* chalcopyrite zinc silicon diarsenide: PBEsol+U electron effective mass 0.34 m0
* Sr$_2$Bi$_2$O$_5$ (P2$_1$/c), lattice parameters set to Ba$_2$Bi$_2$O$_5$ values: DFT (PBE) electron effective mass 1.05 m0
* ZrSiC$_2$ (R3m): DFT (LDA) electron effective mass 0.48 m0
* Tl9Sb2AsS9 (P3m1), +3% biaxial strain in the (11-20) plane: DFT (PBE) electron effective mass 0.66 m0
* ordered Ba$_{0.5}$Ca$_{0.5}$HfO$_3$ (Fm-3m): rSCAN electron effective mass 0.51 m0
* HfZrO4 (Pmn21), at 20 GPa: SCAN electron effective mass 0.68 m0
* Ca$_2$TiSnO$_6$ (P4/mmm), under 9 GPa: DFT (r2SCAN) (remark: doubtful) electron effective mass 0.66 m0
* Ta3NbO10 (Pm), +1.5% shear strain between [100] and [001]: DFT (PBE) (remark: doubtful: the differences between the cells may be largely numerical noise or rounding) electron effective mass 0.65 m0